Calculated properties

crystal & case & functional & remark & result \\
\hline
reaction Ru(EtCp)(dmpd)* → Ru(EtCp)* + dmpd* on Ru(0001) precovered with 10.1 H per nm² & 1.59 nm² cell, dmpd: 2,4-dimethylpentadienyl & harmonic transition-state theory on rev-vdW-DF2 & this method missed its lab check on clean surfaces' barriers; the search may have missed a lower arrangement of the layer; only an estimate, as no saddle converged; may be too fast, as any rise to the separated fragments isn't counted; further bonds break past the saddle & log10 of the forward rate constant in s⁻¹ at 200 °C 6.9; log10 of the forward rate constant in s⁻¹ at 300 °C 8.0; log10 of the forward rate constant in s⁻¹ at 400 °C 8.8 \\
the reaction IrF* → Ir* + F* on Ir(211) & - & harmonic transition-state theory on optB88-vdW//rev-vdW-DF2 & the same calculation in rev-vdW-DF2 missed its lab check on barriers & log10 of the forward rate constant in s⁻¹ at 200 °C 4.0; log10 of the forward rate constant in s⁻¹ at 300 °C 5.5; log10 of the forward rate constant in s⁻¹ at 400 °C 6.5; 300 °C reverse rate constant per site at unit coverages, log10(k/s⁻¹) 9.2 \\
ligand dissociation step Co(cyclo[CCHCHCHCH])(ad) → cyclo[CCHCHCHCH](ad) + Co(ad) on the Si-terminated (111) facet of CoSi$_{2}$ & - & harmonic transition-state theory on RPBE//rev-vdW-DF2 & no saddle was found on the path & log10 of the forward rate constant in s⁻¹ at 200 °C 4.0; log10 of the forward rate constant in s⁻¹ at 300 °C 5.9; log10 of the forward rate constant in s⁻¹ at 400 °C 7.2; 300 °C reverse rate constant per site at unit coverages, log10(k/s⁻¹) 9.5 \\
reaction Ti(N(CH3)2)Cl* → Ti(N(CH3)2)* + Cl* on Al-terminated γ-TiAl(110) & - & harmonic transition-state theory on rev-vdW-DF2 & this method missed its lab check on barriers & log10 of the forward rate constant in s⁻¹ at 200 °C 1.9; log10 of the forward rate constant in s⁻¹ at 300 °C 3.7; log10 of the forward rate constant in s⁻¹ at 400 °C 5.0; 300 °C reverse rate constant per site at unit coverages, log10(k/s⁻¹) 12.5 \\
the reaction Mo(C6H6)2* → Mo(C6H6)* + C6H6* on Mo(110) precovered with 11.4 H per nm² & 1.75 nm² cell & harmonic transition-state theory on r2SCAN+rVV10//rev-vdW-DF2 & the same calculation in rev-vdW-DF2 missed its lab check on clean surfaces' barriers; DFT didn't follow the whole path; may be too fast, as any rise to the separated fragments isn't counted & log10 of the forward rate constant in s⁻¹ at 200 °C 0.3; log10 of the forward rate constant in s⁻¹ at 300 °C 2.4; log10 of the forward rate constant in s⁻¹ at 400 °C 3.8 \\
reaction Ta((CH3)3CNH)(NH2)* + H* → Ta(NH2)* + (CH3)3CNH2* on N-terminated ε-TaN(10-11) & - & harmonic transition-state theory on rev-vdW-DF2 & this method missed its lab check on barriers & log10 of the site-normalized forward rate constant in s⁻¹ at unit coverages, 200 °C -9.5; log10 of the site-normalized forward rate constant in s⁻¹ at unit coverages, 300 °C -5.4; log10 of the site-normalized forward rate constant in s⁻¹ at unit coverages, 400 °C -2.5; 300 °C reverse rate constant per site at unit coverages, log10(k/s⁻¹) 5.0 \\
reaction Rh(cyclo[CCH2CH2CHCHCH2CH2CH])(Cp)* → Rh(Cp)* + cyclo[CCH2CH2CHCHCH2CH2CH]* on Rh(211) & - & harmonic transition-state theory on optB88-vdW//rev-vdW-DF2 & the same calculation in rev-vdW-DF2 missed its lab check on barriers; the barrier may be far too high, as the path may not begin at the reactant's lowest pose; only an estimate, as no saddle converged & log10 of the forward rate constant in s⁻¹ at 200 °C -1.6; log10 of the forward rate constant in s⁻¹ at 300 °C 0.9; log10 of the forward rate constant in s⁻¹ at 400 °C 2.6; 300 °C reverse rate constant per site at unit coverages, log10(k/s⁻¹) -0.6 \\
the reaction Rh(Me-amd)(CO)* → Rh(Me-amd)* + CO* on Al/Rh-terminated RhAl(110) & Me-amd: N,N'-dimethylacetamidinate & harmonic transition-state theory on RPBE//rev-vdW-DF2 & - & log10 of the forward rate constant in s⁻¹ at 200 °C 4.5; log10 of the forward rate constant in s⁻¹ at 300 °C 6.0; log10 of the forward rate constant in s⁻¹ at 400 °C 7.1; 300 °C reverse rate constant per site at unit coverages, log10(k/s⁻¹) 9.3 \\